gas-phase abstraction Rh(MeCp)(chd) + Cl → Rh(cyclo[C(CH2)CHCHCHCH])(chd) + HCl, chd: 1,3-cyclohexadiene by transition-state theory with Eckart tunneling on ωB97M-V//ωB97X-D3(BJ) (remark: not checked against measurements; in ωB97M-V at 300 °C it's limited by collisions, so only an upper bound; a lower saddle may exist; overstated, as the saddle lies below the reactants; the pair may be trapped as a complex) -> log10 of the per-collision reaction probability at 100 °C in the high-pressure limit 0.0, log10 of the per-collision reaction probability at 200 °C in the high-pressure limit 0.0, log10 of the per-collision reaction probability at 300 °C in the high-pressure limit -0.2, log10 of the per-collision reaction probability at 400 °C in the high-pressure limit -0.5